{"formula": "amorphous InGaZnO4 (cooled at 270 K/ps)", "case": "O atom (bonded to 2 Ga and 1 Zn at 1.81 to 1.97 Å), defect-free, quenched sample 6", "xc": "r2SCAN meta-GGA", "remark": "such values missed their lab check; a learned potential made the glass", "¹⁷O quadrupole coupling C_Q (eQV_zz/h) [MHz]": 5.26, "ηQ": 0.32}